First-principles data

formula & space group & system & method & volume [Å³/atom] \\
\hline
ordered Mg$_{0.5}$Zn$_{0.5}$O & P3m1 & uniaxial strain ε = -0.5% along [1-100] & DFT (PBE) & 12.3 \\
Mn$_3$Ni$_3$Sn$_2$ & Amm2 & - & DFT (PBEsol) & 13.1 \\
HfTaAl$_2$ & P3m1 & - & PET-MAD-S 1.6 (machine-learned potential) & 18.0 \\
PbGa$_2$H$_2$ & P-3m1 & - & DFT (PBE) & 16.1 \\